Calculations on the W/o-ZrO2/W stack in short circuit ((001)-oriented Pca2_1 film, (110)-oriented metal) (8 cation planes thick, bcc W strained to fit the film, abrupt single-domain model, polarization counted from cubic fluorite, with 1/2 N added for each outermost cation at its top interface, polarized away from the top interface) with LDA on r²SCAN+rVV10 geometries (remark: not checked against measurements; includes any change in the interface's reconstruction) yield a nitridation energy of the stoichiometric interface (relative to N2 at 0 K, uncorrected) of -2.54 eV per N added. Calculations on a shorted capacitor of wurtzite Al0.67Sc0.33N (0001) between W(110) electrodes (8 cation planes thick, ordered alloy with zigzag chains of the rarer cation, bcc W strained to fit the film, abrupt single-domain model, with 1/3 N added for each outermost cation at its top interface, polarized toward the top interface) with r²SCAN+rVV10 (remark: not checked against measurements; includes any change in the interface's reconstruction) yield a nitridation energy of the stoichiometric interface (relative to N2 at 0 K, uncorrected) of -2.30 eV per N added. Calculations on a shorted capacitor of polar (Pca21) Hf0.5Zr0.5O2 (111) between Ir(111) electrodes (6 cation planes thick, ordered alloy, fcc Ir strained to fit the film, abrupt single-domain model, polarization counted from cubic fluorite, with 1/2 N added for each outermost cation at its top interface, polarized away from the top interface) with PBEsol with a finer k-mesh on r²SCAN+rVV10 geometries (remark: not checked against measurements; includes any change in the interface's reconstruction) yield a nitridation energy of the stoichiometric interface (relative to N2 at 0 K, uncorrected) of 0.28 eV per N added.